Simulation summary

compound; symmetry; method; remark; highest zone-center phonon frequency [cm⁻¹]
Sr2TiGeO6; Fm-3m; HISS; without LO-TO splitting; 878
In2GaAs3; P3m1; r2SCAN meta-GGA; without LO-TO splitting; 251